Simulation summary

When the reaction Zr(dmae)2* + Hdmae(g) → Zr(dmae)3* + H* (on O) (dmae = 2-dimethylaminoethoxide) at a top Zr atom (originally bonded to 6 O) on bare monoclinic ZrO2(-111) (1.33 nm² cell) is calculated with HSE06-D3(BJ)//r2SCAN+rVV10 (remark: not checked against measurements; a state may be metastable; crowded by its periodic images), the reaction energy of the ligand's uptake is -1.16 eV.